Computed values

Cu(CH3NC(CH3)NCH2) adsorbed on Cu(111) | rev-vdW-DF2 | net Bader charge of the adsorbate: -0.39 e | ΔWF on adsorption, 0.9 nm² per adsorbate: -1.24 eV | highest-frequency harmonic mode of the adsorbate: 3059 cm^-1
S at the Mo/TiN coincidence phase boundary, (110) plane of Mo against the N-terminated (111) plane of TiN, most stable site, one solute atom per 0.98 nm², matched at 14:13 surface cells, rotated by 0.8°, TiN strained by 0.2% and -2.7% | r²SCAN (remark: an idealized interface, with no sites tried inside the TiN) | nearest Mo neighbor distance of the S solute: 2.32 angstrom | nearest N neighbor distance of the S solute: 2.66 angstrom | Bader charge on the S solute atom: -0.99 e | Voronoi volume of the S solute: 14.4 Å³